crystal & symmetry & case & theory & remark & result \\
\hline
HfZr2VS8 & Amm2 & - & r2SCAN+rVV10 & - & calculated Eg 0.00 eV \\
GaLuN3Y & Imm2 & under 6 GPa & PBE & - & maximum distance from Y to its first-shell neighbors 2.399 Å; relative change in volume ΔV/V0 -3.299 % \\
Co2InO6V & Cmcm & - & PBE+U & - & heat of formation -1.72 eV/atom \\
ordered Ni2Si0.5Ge0.5O4 & F-43m & - & mBJ & - & max. atomic spin moment ms 1.785 μB \\
C3Ge3Si5Sn & P3m1 & - & PET-MAD-S 1.6 (machine-learned potential) & - & heat of formation 0.36 eV/atom \\
Sn5Te4 & I4/mmm & - & r2SCAN & - & volume per atom 35.0 A^3/atom \\
ordered Mg0.5Cd0.5PbO2 & P4mm & under 6 GPa & LDA & doubtful: the cell isn't fully relaxed & volume per atom 14.5 A^3/atom \\
Au3Fe & C2/m & - & SevenNet-0 (machine-learned potential) & doubtful: it relaxed to a cell whose proportions differ from the given one's by over 8% & lowest zone-center optical phonon frequency (negative if imaginary) 24.59 cm^-1 \\